DFT results

Compound & Space group & Theory & Result \\
\hline
orthorhombic BaCa$_2$Sr$_5$ & Pbam & r²SCAN & average Bader charge of Ba 0.51 e; average Bader charge of Sr 0.42 e; average Bader charge of Ca -1.30 e \\
tetragonal MgOScY$_2$ & P4/mmm & r²SCAN & minimum Sc–O interatomic distance 2.22 angstrom; minimum Y–O interatomic distance 2.44 angstrom; minimum Y–Mg interatomic distance 3.30 angstrom \\
tetragonal B$_3$Fe$_5$ & I4/mcm & r²SCAN & formation energy per atom -0.24 eV/atom \\
orthorhombic Cl$_8$LaPb$_2$Rb & Pmmm & HSE & computed VBM–CBM gap 4.37 eV \\
GaSnMoO6 & P42nm & HSE & computed minimum direct energy gap 2.36 eV \\
cubic CdNi$_4$Pr & F$\bar{4}$3m & r²SCAN & Pr 5d orbital occupancy per atom 3.0; E$_F$-referenced center of mass of the occupied Pr 5d partial DOS -2.64 eV; Ni 3d orbital occupancy per atom 8.9; E$_F$-referenced center of mass of the occupied Ni 3d partial DOS -1.62 eV; Cd 4d orbital occupancy per atom 9.9; E$_F$-referenced center of mass of the occupied Cd 4d partial DOS -9.10 eV \\
hexagonal Br$_4$GdH$_2$Pr & P$\bar{6}$m2 & r²SCAN+rVV10 shifted to the HSE06 gap & static index of refraction (electronic only) 2.02; high-frequency dielectric constant 4.09; refractive index at 589 nm 2.07; long-wavelength refractive-index anisotropy 0.077; double refraction for 589 nm light 0.088; Abbe number V$_d$ 30 \\
orthorhombic Gd$_2$Mg$_3$PdRh$_2$Y & Amm2 & r²SCAN & average Bader charge of Gd 1.35 e; average Bader charge of Y 1.57 e; average Bader charge of Mg 1.37 e; average Bader charge of Rh -2.63 e; average Bader charge of Pd -3.12 e \\
1T-SiTe$_2$ & - & r²SCAN+rVV10 & volume-normalized absorption cross section of a small nanosphere in water (400–700 nm) 7.6 μm²/μm³; volume-normalized absorption cross section of a small nanosphere in water (700–1350 nm) 7.1 μm²/μm³ \\
KNa2At3 & I4/mmm & r²SCAN+rVV10 & ab-plane hole mass 1.9 mₑ; hole mass parallel to the c-axis 2.0 mₑ \\
Y3NiGa2Al3 & P-62m & r²SCAN & free-carrier plasma frequency 2.62 eV; root mean square (RMS) electron velocity on the Fermi surface 4.33 ×10⁵ m/s; resistivity–mean free path product (ρλ) 32.8 ×10⁻¹⁶ Ω m²; min. plasma freq. 2.32 eV; highest plasma frequency ω$_p$ in any direction 2.76 eV; resistivity–mean free path product along the best axis 31.8 ×10⁻¹⁶ Ω m² \\
tetragonal GaHf$_5$Mn$_4$ & P4/mmm & r²SCAN & V/N 16.8 A^3/atom \\
tetragonal Ag$_2$CaGe$_2$ & I4/mmm & r²SCAN & real part of the dielectric function at 633 nm 0.80; ε$_2$ at 633 nm 11 \\
rhombohedral Li$_4$Mn$_3$S$_8$V & R$\bar{3}$m & r²SCAN & computed E$_g$ (insulating spin channel) 1.66 eV \\
keutschite (AgCu$_2$AsS$_4$) & - & r²SCAN & electric field gradient V$_{zz}$ at Ag 7.14 ×10²¹ V/m²; asymmetry parameter η of the Ag EFG tensor 0.00; electric field gradient V$_{zz}$ at Cu -0.60 ×10²¹ V/m²; asymmetry parameter η of the Cu EFG tensor 0.00; abs(C$_Q$) for Cu 3.18 MHz; Cu NQR frequency ν$_{NQR}$ (highest line) 1.59 MHz \\
monoclinic Fr$_3$O$_8$S$_2$ & C2/m & r²SCAN & minimum S–O interatomic distance 1.47 angstrom; minimum Fr–O interatomic distance 3.20 angstrom \\
orthorhombic CaFLiO$_6$Ta$_2$ & Imma & r²SCAN & cohesive energy including spin-orbit coupling 6.55 eV/atom \\
orthorhombic Bi$_2$K$_8$Se & Immm & r²SCAN + spin-orbit coupling & SOC-induced valence-band spin splitting 0.00 meV; VB spin-splitting coefficient α 0.00 eV Å; spin splitting Δ$_{CB}$ 0.00 meV; conduction-band spin-splitting coefficient α 0.00 eV Å \\
C28H34CdN6O10 & P-1 & r²SCAN+rVV10 & electron density-of-states effective mass 11 mₑ; CB effective density of states at room temperature 9.6e+20 per cm³; energy offset of the second conduction band from the first 0.07 eV; hole effective mass 16 mₑ; hole density-of-states effective mass 13 mₑ; effective density of states for holes at room temperature 1.2e+21 per cm³ \\
trigonal BiNi$_2$Te$_3$ & P$\bar{3}$m1 & r²SCAN+rVV10 & electric field gradient V$_{zz}$ at Bi 25.8 ×10²¹ V/m²; asymmetry parameter η of the Bi EFG tensor 0.00; abs(C$_Q$) for Bi 263 MHz; Bi NQR frequency ν$_{NQR}$ (highest line) 43.9 MHz; electric field gradient V$_{zz}$ at Te -5.66 ×10²¹ V/m²; asymmetry parameter η of the Te EFG tensor 0.81 \\
Dion–Jacobson CsNdO$_7$Ta$_2$ & P4/mmm & r²SCAN & average electron effective mass 0.52 mₑ \\
tetragonal Ni$_2$PdY$_5$ & I4/mcm & r²SCAN & formation energy per atom -0.40 eV/atom \\
orthorhombic GaLaOSe$_2$ & Pca2$_1$ & r²SCAN & bulk modulus B 56 GPa \\
ScAgGa6 & Cmmm & r²SCAN & D$_{calc}$ 6.66 g/cm3 \\